[r2SCAN] Na5YO4 (Pbca): enthalpy of formation = -1.98 eV atom⁻¹